DFT results

Crystal	Symmetry	Theory	Result
rhombohedral Pd₃Tl₂Se₂	No. 166	HSE	density of states within about 0.4 eV of the Fermi energy 0.411 states/eV per atom
tetragonal AuAg₅	No. 123	PET-MAD-S 1.6 (machine-learned potential)	cell volume per atom 18 Å3/atom